PBE0-D3(BJ)//ωB97X-D3(BJ) run on intermediate species formed as Rh(CH2CHCH2)(CO)2 and PH3 undergo gas-phase protonolysis to Rh(PH2)(CO)2 and CH3CHCH2, singlet, Rh–C not yet broken, Rh–P already formed, no other reacting bond present (remark: not checked against measurements) finished: enthalpy at 298 K relative to the separated reactants = 23.1 kJ/mol
r2SCAN-D4//ωB97X-D3(BJ) run on product complex (PC) for Hf(CH3O)3F + HF → Hf(CH3O)2F2 + CH3OH (protolysis, gas phase), spin multiplicity 1 (remark: not checked against measurements) finished: enthalpy at 298 K relative to the separated reactants = -114.6 kJ/mol
ωB97M-V//ωB97X-D3(BJ) run on initial complex of SiF3CH3 with Al(CH3)3 on the gas-phase ligand-exchange pathway to SiF2(CH3)2 + Al(CH3)2F, spin multiplicity 1 (remark: not checked against measurements) finished: enthalpy at 298 K relative to the separated reactants = -28.5 kJ/mol
PBE0-D3(BJ)//ωB97X-D3(BJ) run on initial complex of GeCl(CH3)3 with Al(CH3)3 on the gas-phase ligand-exchange pathway to Ge(CH3)4 + Al(CH3)2Cl, spin multiplicity 1 (remark: not checked against measurements) finished: enthalpy at 298 K relative to the separated reactants = -43.9 kJ/mol
ωB97M-V//ωB97X-D3(BJ) run on product complex of the gas-phase ligand exchange Rh(hfac)(CO)2 + AlH(CH3)2 → RhH(CO)2 + Al(hfac)(CH3)2, singlet; hfac: hexafluoroacetylacetonate (remark: not checked against measurements) finished: enthalpy at 298 K relative to the separated reactants = -215.9 kJ/mol
PW6B95-D3(BJ)//ωB97X-D3(BJ) run on reactant complex (RC) of the oxidative addition Ru(CO)4(g) + H2S(g) → RuH(SH)(CO)4(g), spin multiplicity 1 (remark: not checked against measurements) finished: enthalpy at 298 K relative to the separated reactants = -58.0 kJ/mol
PW6B95-D3(BJ)//ωB97X-D3(BJ) run on post-reactive complex in the gas-phase abstraction reaction of Ti(CH3)Cl3 with OH to give Ti(CH2)Cl3 and H2O, multiplicity: doublet (remark: not checked against measurements) finished: enthalpy at 298 K relative to the separated reactants = -111.4 kJ/mol
r2SCAN-D4//ωB97X-D3(BJ) run on product complex of the gas-phase ligand exchange V(N(CH3)2)4 + SiH2Cl2 → V(N(CH3)2)3Cl + SiH2ClN(CH3)2, multiplicity: doublet (remark: not checked against measurements) finished: enthalpy at 298 K relative to the separated reactants = -76.6 kJ/mol
PW6B95-D3(BJ)//ωB97X-D3(BJ) run on product complex for the gas-phase ligand-exchange reaction Pt(CH2CHCH2)2 + GeH4 → PtH(CH2CHCH2) + GeH3CH2CHCH2, spin multiplicity 1 (remark: not checked against measurements) finished: enthalpy at 298 K relative to the separated reactants = -29.9 kJ/mol
PBE0-D3(BJ)//ωB97X-D3(BJ) run on the product complex of the gas-phase ligand exchange Ti(CH3)2Cp2 + AlCl3 → Ti(CH3)Cp2Cl + Al(CH3)Cl2, singlet (remark: not checked against measurements) finished: enthalpy at 298 K relative to the separated reactants = -147.7 kJ/mol
PW6B95-D3(BJ)//ωB97X-D3(BJ) run on initial complex of HfH3Cl with BH3 on the gas-phase ligand-exchange pathway to HfH4 + BH2Cl, spin multiplicity 1 (remark: not checked against measurements) finished: enthalpy at 298 K relative to the separated reactants = -249.5 kJ/mol
PW6B95-D3(BJ)//ωB97X-D3(BJ) run on intermediate of the gas-phase silylation Rh(acac)(cod) + SiHCl3 → Rh(SiCl3)(cod) + Hacac, singlet, whose only reacting bonds are the old Rh-O and the new Rh-Si; Hacac: acetylacetone (enol), acac: acetylacetonate, cod: 1,5-cyclooctadiene (remark: not checked against measurements) finished: enthalpy at 298 K relative to the separated reactants = -7.8 kJ/mol